amorphous InGaZnO4 (cooled at 3 K/ps), O atom (of those within 4 Å) whose 1s level changes most at an O vacancy (charge +2); HSE06 on r2SCAN geometries (remark: such values missed their lab check; a learned potential made the glass; some sites aren't minima in HSE06; some sites include a lasting rearrangement of the glass); average absolute ¹⁷O quadrupole coupling constant C_Q for 38 sites 3.93 MHz; smallest absolute ¹⁷O quadrupole coupling constant C_Q among 38 sites 1.52 MHz; greatest magnitude of C_Q = e²qQ/h for ¹⁷O among 38 sites 7.18 MHz; 1σ scatter of absolute ¹⁷O C_Q values over 38 sites 1.46 MHz; ¹⁷O C_Q magnitude (mean of the 4 sites with 2 In and 2 Ga neighbors) 2.52 MHz; size of the quadrupole coupling C_Q of ¹⁷O, mean over the 5 sites where it's bonded to 2 In, 1 Ga and 1 Zn 2.95 MHz
amorphous Ga-Zn oxide (Ga:Zn = 5:1), O atom (of those within 4 Å) whose 1s level changes most at an O vacancy (charge +2); r2SCAN meta-GGA (remark: such values missed their lab check; a learned potential made the glass; some sites include a lasting rearrangement of the glass); average absolute ¹⁷O quadrupole coupling constant C_Q for 35 sites 5.36 MHz; smallest absolute ¹⁷O quadrupole coupling constant C_Q among 35 sites 2.42 MHz; greatest magnitude of C_Q = e²qQ/h for ¹⁷O among 35 sites 7.43 MHz; 1σ scatter of absolute ¹⁷O C_Q values over 35 sites 1.38 MHz; ¹⁷O C_Q magnitude (mean of the 6 sites with 2 Ga and 1 Zn neighbors) 5.58 MHz; size of the quadrupole coupling C_Q of ¹⁷O, mean over the 20 sites where it's bonded to 3 Ga 6.13 MHz
amorphous phase of In-Ga-Zn-O with 1:4:1 cation stoichiometry, O atom (of those within 4 Å) whose 1s level changes most at an O vacancy holding one H (charge -1; with two electrons trapped on metals); r2SCAN meta-GGA (remark: such values missed their lab check; a learned potential made the glass; some sites may ionize in a larger cell; some sites include a lasting rearrangement of the glass; most sites are probably less stable than at charge +1); average absolute ¹⁷O quadrupole coupling constant C_Q for 26 sites 4.50 MHz; smallest absolute ¹⁷O quadrupole coupling constant C_Q among 26 sites 1.82 MHz; greatest magnitude of C_Q = e²qQ/h for ¹⁷O among 26 sites 7.50 MHz; 1σ scatter of absolute ¹⁷O C_Q values over 26 sites 1.45 MHz; ¹⁷O C_Q magnitude (mean of the 5 sites with 2 Ga and 1 Zn neighbors) 4.97 MHz; size of the quadrupole coupling C_Q of ¹⁷O, mean over the 4 sites where it's bonded to 3 Ga 5.54 MHz
amorphous In-Ga-Zn oxide (In:Ga:Zn = 5:1:6), O atom (of those within 4 Å) whose 1s level changes most at an O vacancy holding one H (charge -1; with two electrons trapped on metals); r2SCAN meta-GGA (remark: such values missed their lab check; a learned potential made the glass; most sites may ionize in a larger cell; some sites aren't minima in HSE06; some sites include a lasting rearrangement of the glass; most sites are probably less stable than at charge +1); average absolute ¹⁷O quadrupole coupling constant C_Q for 28 sites 3.17 MHz; smallest absolute ¹⁷O quadrupole coupling constant C_Q among 28 sites 1.55 MHz; greatest magnitude of C_Q = e²qQ/h for ¹⁷O among 28 sites 5.49 MHz; 1σ scatter of absolute ¹⁷O C_Q values over 28 sites 1.25 MHz